We ran PET-OMat-S (machine-learned potential) on a neutral vacant sulfur site (Va_S) (site 1 of 2) in Cd3SSe2 (P3m1) (36-atom supercell, referenced to the pure elements) and found that its formation energy is 2.74 eV.
We ran DFT-LDA on a neutral vacant oxygen site (Va_O) in PdRaO2 (Cmcm) (32-atom supercell, referenced to the pure elements) (remark: doubtful: it includes the strain energy of another functional's geometry) and found that its formation energy is 3.18 eV.
We ran r2SCAN meta-GGA on a neutral vacant tantalum site (Va_Ta) (6-fold site) in InTa3B2 (P63/mmc) (36-atom supercell, referenced to the pure elements) and found that its formation energy is 7.78 eV.
We ran DFT (PBEsol) on the neutral carbon interstitial (C_i) in Y8MgS4 (C2/m) (26-atom supercell, referenced to the pure elements) (remark: doubtful: it relaxed to a cell whose proportions differ from the given one's by over 8%) and found that its formation energy is -0.88 eV.
We ran r2SCAN meta-GGA on a neutral F vacancy in Ba2CuO2F2 (I4/mmm) (35-atom cell, from the pure elements) and found that its formation energy is 5.42 eV.
We ran PET-OMat-S (machine-learned potential) on a neutral indium-on-zinc antisite defect (In_Zn) in In5ZnRh2 (P42/m) (32-atom supercell, referenced to the pure elements) and found that its formation energy is 0.11 eV.
We ran r2SCAN+SOC on a neutral W vacancy (site 1 of 3) in TaW7 (P-4m2) (32-atom cell, W-rich) (remark: doubtful: it includes the strain energy of another functional's geometry) and found that its formation energy is 4.34 eV.
When the neutral oxygen interstitial (O_i) in Ir9HfSc2 (P4/mmm) (24-atom supercell, referenced to the pure elements) is calculated with HSE06 hybrid DFT (remark: doubtful: it includes the strain energy of another functional's geometry), the formation energy is -0.27 eV.
We ran DFT (PBEsol) on neutral interstitial arsenic (As_i) in Bi4As3 (R-3m) (bismuth-rich, 28 atoms/cell) and found that its formation energy is 0.82 eV.
We ran HSE06 hybrid DFT on a neutral titanium-on-hafnium antisite defect (Ti_Hf) in Ti3HfC2 (P63/mmc) (48-atom supercell, referenced to the pure elements) (remark: doubtful: it includes the strain energy of another functional's geometry) and found that its formation energy is 0.04 eV.
We ran r2SCAN meta-GGA on a neutral H interstitial in Ge7Si7C2 (Cm) (32-atom cell, from the pure elements) and found that its formation energy is 0.20 eV.
We ran r2SCAN+D3(BJ)-ATM on a neutral vacant aluminum site (Va_Al) (site 3 of 4) in Al4Ga2As3Sb3 (Pm) (24-atom supercell, referenced to the pure elements) (remark: doubtful) and found that its formation energy is 2.36 eV.
We ran BEEF-vdW on neutral interstitial sulfur (S_i) in SnLi2S3 (C2/c) (24-atom supercell, referenced to the pure elements) (remark: doubtful: it includes the strain energy of another functional's geometry) and found that its formation energy is 1.20 eV.
We ran DFT (PBEsol) on a neutral As interstitial in GaAl5As6 (P2) (24-atom cell, from the pure elements) and found that its formation energy is 3.27 eV.
We ran DFT (PBEsol) on a neutral vacant carbon site (Va_C) (site 3 of 4) in VTa7C8 (P-1) (32-atom supercell, referenced to the pure elements) and found that its formation energy is 0.51 eV.
When a neutral arsenic-on-antimony antisite defect (As_Sb) (site 1 of 2) in In4AsSb3 (I-42m) (32-atom supercell, referenced to the pure elements) is calculated with HSE06 hybrid DFT (remark: doubtful: it includes the strain energy of another functional's geometry), the formation energy is -0.04 eV.
We ran r2SCAN meta-GGA on a neutral Fe vacancy (next to 2 Fe and 10 Pd) in Fe3Pd5 (Cmmm) (32-atom cell, Pd-rich) and found that its formation energy is 0.86 eV.
When a neutral Sn vacancy in Ba2SnTe3 (P-3m1) (24-atom cell, from the pure elements) is calculated with DFT (PBEsol), the formation energy is 2.49 eV.
When a neutral aluminum-on-gallium antisite defect (Al_Ga) (site 4 of 4) in Al2Ga2N3As (Cm) (32-atom supercell, referenced to the pure elements) is calculated with SevenNet-0 (machine-learned potential), the formation energy is -1.25 eV.
We ran DFT (PBEsol) on a neutral vacant silicon site (Va_Si) (4-fold site) in SnPt4Ca2Si3 (P-4m2) (30-atom supercell, referenced to the pure elements) and found that its formation energy is 0.78 eV.
When a neutral Ga-on-In antisite (next to 4 As) in In2Ga5As6Sb (R3m) (42-atom cell, from the pure elements) is calculated with r2SCAN meta-GGA, the formation energy is -0.25 eV.
We ran r2SCAN+SOC on the neutral hydrogen interstitial (H_i) in InAu2Sr (P63/mmc) (32-atom supercell, referenced to the pure elements) (remark: doubtful: it includes the strain energy of another functional's geometry) and found that its formation energy is -0.17 eV.
When a neutral vacant thorium site (Va_Th) in Tl2ThLi2S4 (C2/m) (36-atom supercell, referenced to the pure elements) is calculated with HSE06 hybrid DFT (remark: doubtful: it includes the strain energy of another functional's geometry), the formation energy is 8.51 eV.
We ran HSE06 hybrid DFT on a neutral vacant titanium site (Va_Ti) in AlPt2Ti (P4/mmm) (32-atom supercell, referenced to the pure elements) (remark: doubtful: it includes the strain energy of another functional's geometry) and found that its formation energy is 1.96 eV.